First-principles data

With PET-MAD-S 1.6 (machine-learned potential), we obtain for La3Sc3Hg2C2 (P-4m2) a formation energy from the elements of -0.42 eV atom⁻¹.

With PET-OMat-S (machine-learned potential), we obtain for intermetallic NiPd (Pm-3m) a formation energy from the elements of 0.06 eV atom⁻¹.

Calculations on SnZn4S5 (tin zinc sulfide) (R3m) with r²SCAN (remark: doubtful: it includes the strain energy of another functional's geometry) yield a formation energy from the elements of -0.83 eV atom⁻¹.

Calculations on SnCdSeTe (Pmm2) with r²SCAN (remark: doubtful: it includes the strain energy of another functional's geometry) yield a formation energy from the elements of -0.40 eV atom⁻¹.

Calculations on InSbSTe2 (Pm) with r²SCAN (remark: doubtful: it includes the strain energy of another functional's geometry) yield a formation energy from the elements of -0.29 eV atom⁻¹.

Calculations on RbCoF3 (rubidium cobalt fluoride) (Pm-3m) with GGA-PBEsol yield a formation energy from the elements of -2.13 eV atom⁻¹.

With r²SCAN, we obtain for TaSi4C5 (R3m) (remark: doubtful: it includes the strain energy of another functional's geometry) a formation energy from the elements of -0.19 eV atom⁻¹.

With PET-OMat-S (machine-learned potential), we obtain for BAlAs2 (P3m1) a formation energy from the elements of 0.00 eV atom⁻¹.

With GGA-PBEsol, we obtain for Ge2InSb3Se8 (C222) a formation energy from the elements of -0.20 eV atom⁻¹.

Calculations on La3GeN3O2 (Fmm2) with MACE-MPA-0 (machine-learned potential) yield a formation energy from the elements of -1.88 eV atom⁻¹.

Calculations on TaNb4N5 (C2/m) with optB88-vdW yield a formation energy from the elements of -1.39 eV atom⁻¹.

Calculations on MnCo7 (Cmm2) with PET-OMat-S (machine-learned potential) yield a formation energy from the elements of 0.03 eV atom⁻¹.

With GGA-PBEsol, we obtain for ThZr2O6 (thorium zirconium oxide) (C2/m) a formation energy from the elements of -3.59 eV atom⁻¹.

With PET-OMAD-S (machine-learned potential), we obtain for CsRbLi4Cl6 (cesium rubidium lithium chloride) (C2/m) a formation energy from the elements of -1.91 eV atom⁻¹.

Experiment gives VN (cubic, Fm-3m) a formation enthalpy of -217 kJ/mol. Calculations on VN (vanadium nitride) (P6_3/mmc) with WC yield a formation energy from the elements of -1.20 eV atom⁻¹.

With GGA-PBEsol, we obtain for TiTaCu6 (Pmm2) a formation energy from the elements of -0.01 eV atom⁻¹.

With GGA-PBEsol, we obtain for HfPd6Ge3Si3 (P-6m2) a formation energy from the elements of -0.41 eV atom⁻¹.

With GGA-PBEsol, we obtain for Sn4SeS3 (Pm-3m) a formation energy from the elements of -0.45 eV atom⁻¹.

With GGA-PBE, we obtain for HfMn6Si6 (hafnium manganese silicide) (P6/mmm) a formation energy from the elements of -0.47 eV atom⁻¹.

With PBE+SOC, we obtain for BaCu (P63/mmc) a formation energy from the elements of -0.08 eV atom⁻¹.

Calculations on LiAu2Sb2 (I4/mmm) with r²SCAN yield a formation energy from the elements of -0.08 eV atom⁻¹.

Calculations on Y4HfZrSi2O14 (Cm) with SevenNet-l3i5 (machine-learned potential) yield a formation energy from the elements of -3.31 eV atom⁻¹.

With r²SCAN, we obtain for ZrTaC2 (zirconium tantalum carbide) (R-3m) (remark: doubtful: it includes the strain energy of another functional's geometry) a formation energy from the elements of -0.92 eV atom⁻¹.

Calculations on intermetallic Ni13Hg6Tl3 (P-3m1) with GGA-PBE yield a formation energy from the elements of 0.24 eV atom⁻¹.

With PET-MAD-S 1.6 (machine-learned potential), we obtain for NbSnS2Se2 (Cm) (remark: doubtful: it includes the strain energy of another functional's geometry) a formation energy from the elements of -0.58 eV atom⁻¹.

With PBE+U, we obtain for SnNiC2O6 (R-3) a formation energy from the elements of -1.69 eV atom⁻¹.

With PET-OMat-S (machine-learned potential), we obtain for SiGe (Pmma) a formation energy from the elements of 0.02 eV atom⁻¹.

With GGA-PBE, we obtain for Si2NbTa2C5 (Imm2) a formation energy from the elements of -0.05 eV atom⁻¹.

With rSCAN, we obtain for Cu2GaAlTe4 (copper gallium aluminum telluride) (I-4) (remark: doubtful: it includes the strain energy of another functional's geometry) a formation energy from the elements of -0.40 eV atom⁻¹.

With GGA-PBE, we obtain for TbNi4Sb12 (terbium nickel antimonide) (Im-3) a formation energy from the elements of -0.20 eV atom⁻¹.

With GGA-PBE, we obtain for intermetallic Ni2AuIn3 (Cccm) (remark: doubtful: it includes the strain energy of another functional's geometry) a formation energy from the elements of -0.13 eV atom⁻¹.

With PET-OMat-S (machine-learned potential), we obtain for intermetallic NbMoRu6 (P4/mmm) a formation energy from the elements of -0.06 eV atom⁻¹.